Computed values

Task: estimate the r2SCAN+rVV10 with HSE06 band edges result for hexagonal BaAgSb (11-20) with a monoclinic VS4 (11-1) overlayer.
Answer: VBO (VS4 relative to BaAgSb) -0.94 eV and CBO (VS4 relative to BaAgSb) 0.26 eV

Q: What does r2SCAN+rVV10 with HSE06 band edges give for the Al (111)/wurtzite-type AlN (10−10) interface?
A: The n-SBH is 2.28 eV.
Experiment gives Al on AlN a Schottky barrier for electrons of 1.76 eV (film).